{"formula": "C-on-O substitutional defect near the amorphous SiO2/amorphous InGaZnO4 heterointerface", "case": "d_int = 1.7 Å (in a-InGaZnO4, from interface #1)", "xc": "HSE06 hybrid DFT", "remark": "one site in one model; one charge is only metastable; includes a wider rearrangement of the stack; an unsure charge correction; its depth differs with its charge; this method missed its lab check", "E(+6/+5) − EV, with EV of amorphous InGaZnO4 [eV]": 4.23}
{"formula": "oxygen-vacancy–nitrogen complex near the interface of an amorphous Al2O3 film on amorphous InGaZnO4", "case": "d_int = 5.1 Å (in a-Al2O3, from interface #2)", "xc": "r2SCAN meta-GGA", "remark": "one site in one model; a metastable level in HSE06; the glass itself may hold the carrier; the defect moves or rebonds away from this site; includes a wider rearrangement of the stack; an unsure charge correction; the same calculation in HSE06 missed its lab check", "E(+3/+2) − EV, with EV of amorphous InGaZnO4 [eV]": 0.94}